First-principles data

PBE0-D3(BJ)//ωB97X-D3(BJ) predicts that the gas-phase ion-pair formation e⁻ + WCl5(OtBu) → WCl4(OtBu)⁺ + Cl⁻ + e⁻ (remark: not checked against measurements) has an E_th (thermochemical, 0 K) of 6.55 eV.

ωB97M-V//ωB97X-D3(BJ) gives the gas-phase dissociative electron attachment e⁻ + WOCl4(thf) → WCl4(thf)⁻ + O (thf: tetrahydrofuran) (remark: not checked against measurements; far from the other functionals) an E_th (thermochemical, 0 K) of 3.65 eV.

CCSD(T)//ωB97X-D3(BJ) gives the gas-phase dissociative electron attachment e⁻ + GaMe(NHtBu) → Ga(NHtBu) + CH3⁻ (remark: not checked against measurements) an E_th (thermochemical, 0 K) of 1.04 eV.

CCSD(T)//ωB97X-D3(BJ) predicts that the electron-induced dipolar dissociation of gaseous In(SiCl₃)Cl₂ into Cl⁻ and In(SiCl₃)Cl⁺ (remark: not checked against measurements) has an E_th (thermochemical, 0 K) of 7.37 eV.

ωB97M-V//ωB97X-D3(BJ) gives the gas-phase dissociative ionization e⁻ + MoO2(NMe2)2 → MoO2(NMe2) + NMe2⁺ (rearranged) + 2 e⁻ (remark: not checked against measurements) an E_th (thermochemical, 0 K) of 9.01 eV.

PBE0-D3(BJ)//ωB97X-D3(BJ) predicts that the gas-phase ion-pair formation e⁻ + Ni(allyl)(hfac) → Ni(hfac)⁻ + allyl⁺ + e⁻ (hfac: hexafluoroacetylacetonato) (remark: not checked against measurements; a ground state's spin is unsure) has an E_th (thermochemical, 0 K) of 9.08 eV.

B2GP-PLYP-D3(BJ)//ωB97X-D3(BJ) gives the gas-phase dissociative ionization e⁻ + Zr(OMe)4(NHMe2) → Zr(OMe)4 + HNMe2⁺ + 2 e⁻ (remark: not checked against measurements) an E_th (thermochemical, 0 K) of 8.92 eV.

B2GP-PLYP-D3(BJ)//ωB97X-D3(BJ) predicts that dissociative electron ionization of gas-phase YCl₃(py) in which the charge goes to the released pyridine, with neutral YCl₃ and 2 outgoing electrons (py: pyridine) (remark: not checked against measurements) has an E_th (thermochemical, 0 K) of 10.88 eV.

CCSD(T)//ωB97X-D3(BJ) gives the gas-phase dissociative ionization e⁻ + MoCpCl2 → MoCpCl⁺ + Cl + 2 e⁻ (remark: not checked against measurements) an E_th (thermochemical, 0 K) of 10.45 eV.

ωB97M-V//ωB97X-D3(BJ) predicts that the gas-phase dissociative ionization e⁻ + BCl2(iPr-amd) → BCl2 + iPr-amd⁺ (rearranged) + 2 e⁻ (iPr-amd: N,N'-diisopropylacetamidinato) (remark: not checked against measurements) has an E_th (thermochemical, 0 K) of 11.01 eV.

ωB97M-V//ωB97X-D3(BJ) gives the gas-phase dissociative electron attachment e⁻ + CoCp(CO)(NCMe) → Co(CO)(NCMe)⁻ (rearranged) + Cp (NCMe: acetonitrile) (remark: not checked against measurements; the double hybrid and the other functionals disagree; a ground state's spin is unsure; spin-contaminated) an E_th (thermochemical, 0 K) of 2.19 eV.

PBE0-D3(BJ)//ωB97X-D3(BJ) predicts that the gas-phase dissociative ionization e⁻ + Se(OH)(OtBu) → Se(OtBu)⁺ + OH + 2 e⁻ (remark: not checked against measurements) has an E_th (thermochemical, 0 K) of 10.92 eV.

B2GP-PLYP-D3(BJ)//ωB97X-D3(BJ) gives the gas-phase ion-pair formation e⁻ + Co(acac)(C4H6) → Co(acac)⁻ + 1,3-C4H6⁺ + e⁻ (acac: acetylacetonato, ligand: butadiene) (remark: not checked against measurements) an E_th (thermochemical, 0 K) of 10.25 eV.

r2SCAN-D4//ωB97X-D3(BJ) gives inelastic electron scattering off gas-phase WOCl₄(tetrahydrofuran) yielding the ion pair WOCl₃(tetrahydrofuran)⁺ + Cl⁻ (thf: tetrahydrofuran) (remark: not checked against measurements) an E_th (thermochemical, 0 K) of 6.40 eV.

PBE0-D3(BJ)//ωB97X-D3(BJ) gives the gas-phase dissociative ionization e⁻ + MnEt(CO)4 → Mn(CO)4⁺ + C2H5 + 2 e⁻ (remark: not checked against measurements; a ground state's spin is unsure) an E_th (thermochemical, 0 K) of 9.46 eV.

r2SCAN-D4//ωB97X-D3(BJ) predicts that the gas-phase dissociative electron attachment e⁻ + SbCl2(NEt2) → SbCl2⁻ + NEt2 (remark: not checked against measurements; a ground state's spin is unsure) has an E_th (thermochemical, 0 K) of 0.42 eV.

PBE0-D3(BJ)//ωB97X-D3(BJ) predicts that the gas-phase dissociative ionization e⁻ + TiCl3(dmp) → TiCl2(dmp)⁺ + Cl + 2 e⁻ (dmp: 3-dimethylaminopropyl) (remark: not checked against measurements) has an E_th (thermochemical, 0 K) of 10.06 eV.

PBE0-D3(BJ)//ωB97X-D3(BJ) predicts that the gas-phase dissociative ionization e⁻ + WHEt5 → WHEt4⁺ (rearranged) + C2H5 + 2 e⁻ (remark: not checked against measurements; a ground state's spin is unsure) has an E_th (thermochemical, 0 K) of 7.47 eV.

PBE0-D3(BJ)//ωB97X-D3(BJ) gives the gas-phase dissociative ionization W(CO)₄(thf) + e⁻ → W(CO)₄ + C4H8O⁺ + 2 e⁻ (thf: tetrahydrofuran) (remark: not checked against measurements) an E_th (thermochemical, 0 K) of 10.58 eV.

CCSD(T)//ωB97X-D3(BJ) gives gas-phase DEA to Ru(allyl)I(CO) giving RuI(CO) + allyl⁻ (remark: not checked against measurements; some of this molecule's thresholds have a large triples correction; a ground state's spin is unsure) an E_th (thermochemical, 0 K) of 3.05 eV.

PBE0-D3(BJ)//ωB97X-D3(BJ) predicts that the gas-phase ion-pair formation e⁻ + V(SMe)4 → V(SMe)3⁺ (rearranged) + SMe⁻ + e⁻ (remark: not checked against measurements) has an E_th (thermochemical, 0 K) of 8.14 eV.

r2SCAN-D4//ωB97X-D3(BJ) predicts that the gas-phase dissociative ionization e⁻ + Y(NMe2)2(OH) → Y(NMe2)2⁺ + OH + 2 e⁻ (remark: not checked against measurements) has an E_th (thermochemical, 0 K) of 10.33 eV.

ωB97M-V//ωB97X-D3(BJ) predicts that the gas-phase ion-pair formation e⁻ + CoFCl(tmeda) → CoF(tmeda)⁺ + Cl⁻ + e⁻ (tmeda: tetramethylethylenediamine) (remark: not checked against measurements) has an E_th (thermochemical, 0 K) of 6.26 eV.

ωB97M-V//ωB97X-D3(BJ) gives the gas-phase dissociative ionization e⁻ + TeCl(NiPr2) → TeCl + NiPr2⁺ (rearranged) + 2 e⁻ (remark: not checked against measurements) an E_th (thermochemical, 0 K) of 6.55 eV.